DFT results

* SrFe2PN [Cmcm]: r2SCAN meta-GGA bulk resistivity times mean free path along the axis where the product is largest 241 ×10⁻¹⁶ Ω m²
* Mn2Pd8As [Immm]: r2SCAN meta-GGA largest sphere-integrated spin magnetisation 4.20 Bohr magnetons